First-principles data

* Ni3S2 (R32): r2SCAN meta-GGA volumetric mass density 6.08 g/cc, E_compound − E_competing phases -43 meV per atom, cohesive energy 4.41 eV per atom, D(EF) 0.40 per eV per atom; vs experimental value: density = 5.87 g/cm³, cohesive energy = 4.3 eV per atom
* rhombohedral manganese hafnium tin oxide (Mn2HfSnO6) (R3): r²SCAN+U+rVV10 compression modulus 164 GPa
* Y3SiN4H (P63mc): r2SCAN meta-GGA volume per atom 13.3 Å3/atom
* hexagonal TcMoTaHf3Ba6O18 (P6_3mc): HSE06 hybrid DFT computed direct band gap 2.28 eV
* ZrI2Br (C2/m): r²SCAN+D4 volume per atom 36.1 Å3/atom
* tetragonal intermetallic Cr2Mn3 (I4/mmm), (1 0 7) slab: r²SCAN+rVV10 surface energy γ 2.28 J/m2
* tetragonal magnesium zinc beryllium telluride (MgZn2BeTe4) (I-4): HSE06 hybrid DFT computed direct band gap 2.78 eV
* alpha-Zn3P2O8: HSE06 hybrid DFT computed energy band gap 5.57 eV
* triclinic intermetallic CoNiIr3In2 (P1): r2SCAN meta-GGA E_form -0.08 eV per atom
* monoclinic Sr2Ge3O8 (C2/m): r2SCAN meta-GGA volumetric mass density 5.27 g/cc, E_compound − E_competing phases 51 meV per atom, cohesive energy 5.23 eV per atom
* Bi4TeS5 (Cmc21): r²SCAN+rVV10 volume per atom 26.9 Å3/atom
* MnIr4Ga (P-3m1): r2SCAN meta-GGA volume per atom 14.0 Å3/atom